Ca8As5S [I-4, tetragonal], Sb-on-As substitution (site 2 of 2), 1 out of 10; PBEsol+D3(BJ) (remark: doubtful: it includes the strain energy of another functional's geometry); substitution energy: 0.59 eV
AlP [P42/mnm]; WC; computed widest gap near the Fermi level: 1.665 eV; computed gap between filled and empty levels: 1.665 eV; vs experiment: AlP (zincblende, F-43m): band gap = 2.43 eV (300 K, indirect)